Calculated properties

formula  system  theory  remark  result
reaction cyclo[CH2CH2CH2CHCHCH]* → chd* + H* on Si/Ti-terminated Ti5Si3(0001)  chd: 1,3-cyclohexadiene  harmonic transition-state theory on optB88-vdW//rev-vdW-DF2  the same calculation in rev-vdW-DF2 missed its lab check on barriers; the program warned about an electronic state  log10 k_fwd (s⁻¹) at 200 °C 6.5; log10 k_fwd (s⁻¹) at 300 °C 7.6; log10 k_fwd (s⁻¹) at 400 °C 8.3; log10(k_rev/s⁻¹) at 300 °C, per site at unit coverages -1.8
the reaction Ir(MeCp)(cod)* + O* → Ir(cyclo[C(CH2)CHCHCHCH])(cod)* + OH* on Ir(111) precovered with 5.0 O per nm²  1.61 nm² cell, cod: 1,5-cyclooctadiene  harmonic transition-state theory on optB88-vdW//rev-vdW-DF2  the same calculation in rev-vdW-DF2 missed its lab check on clean surfaces' barriers; may be too fast, as any rise to the separated fragments isn't counted  log10(k_f/s⁻¹) at 200 °C, per site at unit coverages -1.5; log10(k_f/s⁻¹) at 300 °C, per site at unit coverages 1.0; log10(k_f/s⁻¹) at 400 °C, per site at unit coverages 2.8
AlH₃F* → AlH₃* + F* on Al/Ru-terminated RuAl(110)  -  harmonic transition-state theory on optB88-vdW//rev-vdW-DF2  the same calculation in rev-vdW-DF2 missed its lab check on barriers  log10 k_fwd (s⁻¹) at 200 °C 8.2; log10 k_fwd (s⁻¹) at 300 °C 9.3; log10 k_fwd (s⁻¹) at 400 °C 10.0; log10(k_rev/s⁻¹) at 300 °C, per site at unit coverages 13.1
reaction tmm* → CH2C(CH)CH2* + H* on Al-terminated NiAl(100)  tmm: trimethylenemethane  harmonic transition-state theory on rev-vdW-DF2  this method missed its lab check on barriers  log10 k_fwd (s⁻¹) at 200 °C -1.3; log10 k_fwd (s⁻¹) at 300 °C 1.2; log10 k_fwd (s⁻¹) at 400 °C 3.0; log10(k_rev/s⁻¹) at 300 °C, per site at unit coverages -1.3